Computed values

## rhombohedral Li2Mg2NP [R3m]
DFT-PBE results
electron effective mass: 0.19 m_0

## rhombohedral Co7Ge3Si3Ti4 [R3m], at 8 GPa
DFT-PBEsol results
V/N: 12 Å³ per atom

## defect chalcopyrite Ga2HgS4 [I-4], +1.5% biaxial strain parallel to (001), zero out-of-plane strain
DFT-PBEsol results
low-frequency dielectric constant: 12

## Nb2AsP [Cc], -1.6% biaxial strain in the (001) plane
PBE0 results
calculated band gap: 0.0 eV

## rhombohedral MoN5Zr4 [R-3m]
DFT-PBE results
near-Fermi-level density of states (DOS, window half-width ≈ 0.2 eV): 0.458 states/eV per atom

## rhombohedral NaO3P [R-3c], (0001) in-plane biaxial strain of +3%
HSE06@PBE results
calculated band gap: 5.5 eV

## orthorhombic CoFe3Ni8 [Pmmm]
EAM (force field) results
VRH shear modulus G: 67.84 GPa
Young's modulus (Voigt–Reuss–Hill average): 178.3 GPa

## tetragonal Ge2HfO6Zr [P4mm]
DFT-PBEsol results
ΔH_f: -2.4 eV atom⁻¹

## rhombohedral Li2Na2OTe [R3m]
DFT (r2SCAN) results
calculated band gap: 1.6 eV

## tetragonal CoHf2Mn [P4/mmm], P4/mmm ordering, 67% unlike pairs
RPBE results
near-Fermi-level density of states (DOS, window half-width ≈ 0.4 eV): 0.789 states/eV per atom

## orthorhombic AlGaMn2 [Pmmm], FM state
DFT-PBE results
near-Fermi-level density of states (DOS, window half-width ≈ 0.4 eV): 0.551 states/eV per atom
near-E_F spin polarization: -37.93 %
largest on-site spin moment: 2.392 Bohr magnetons

## AuAg4 [Ccce]
MACE-MPA-0 (machine-learned potential) results
wavenumber of the lowest-lying optical phonon at the Brillouin zone centre (negative if imaginary): -34.43 cm^-1